First-principles data

Q: What does r2SCAN+rVV10 give for ZnSbCl$_{7}$ (C2, monoclinic)?
A: The ΔE$_{f}$ is -1.07 eV atom⁻¹.

Q: What does DFT-r2SCAN give for SnZr$_{6}$Si$_{2}$ (P$\bar{6}$, hexagonal)?
A: The ΔE$_{f}$ is -0.72 eV atom⁻¹.

Q: What does DFT-r2SCAN give for Ru$_{2}$AuYO$_{6}$ (Aea2, orthorhombic)?
A: The ΔE$_{f}$ is -1.62 eV atom⁻¹.

Q: What does DFT-r2SCAN give for Mn3ReN4 (I222)?
A: The ΔE$_{f}$ is -0.43 eV atom⁻¹.

Task: estimate the DFT-r2SCAN result for Au$_{6}$Ti (Pnma, orthorhombic).
Answer: ΔE$_{f}$ -0.21 eV atom⁻¹

Q: What does DFT-r2SCAN give for GeRu$_{2}$O$_{5}$ (C2/c, monoclinic)?
A: The ΔE$_{f}$ is -1.24 eV atom⁻¹.

Task: estimate the DFT-r2SCAN result for Ba$_{3}$B$_{19}$O$_{7}$ (P2$_{1}$, monoclinic).
Answer: ΔE$_{f}$ -1.38 eV atom⁻¹

Q: What does DFT-r2SCAN give for Zn$_{2}$GeO$_{3}$ (C2/c, monoclinic)?
A: The ΔE$_{f}$ is -1.51 eV atom⁻¹.

Q: What does DFT-r2SCAN give for TlPd$_{3}$ (P6$_{3}$/mmc, hexagonal)?
A: The ΔE$_{f}$ is -0.22 eV atom⁻¹.

Task: estimate the r2SCAN+rVV10 result for Sc$_{2}$Se$_{3}$ (Fddd, orthorhombic).
Answer: ΔE$_{f}$ -1.98 eV atom⁻¹

Q: What does DFT-r2SCAN give for ReSi$_{3}$ (Fddd, orthorhombic) (nonmagnetic calculation)?
A: The ΔE$_{f}$ is -0.07 eV atom⁻¹.

Task: estimate the DFT-r2SCAN result for Sn$_{2}$CoSi$_{2}$ (P$\bar{3}$m1, trigonal).
Answer: ΔE$_{f}$ 0.02 eV atom⁻¹